In$_{4}$Se$_{3}$S$_{2}$ (space group No. 12), (100) slab, top layer a half-occupied layer of Se, then In
functional: r2SCAN+rVV10
tensile surface stress averaged over directions: 0.7 N/m